Calculated properties

Crystal & Case & Functional & Remark & IR intensity per cell from the dynamic dipole normal to the surface [km/mol] \\
\hline
amorphous SiO2 surface with 4.1 OH groups per nm² & band of the bend of OH bonded to Si (mixed with the motion of the slab's own bonds; the 3rd highest in wavenumber of 3 such; 2 modes per cell) at the reacting site after the step O-H* + O-MoOCl3* → (O)2MoOCl2* + HCl (earlier: MoOCl4 binds at O-H and loses Cl as HCl), lateral cell size 1.5 nm² & rev-vdW-DF2 & not checked against measurements; one small patch, and a learned potential made the glass; the product may have lower forms & 55 \\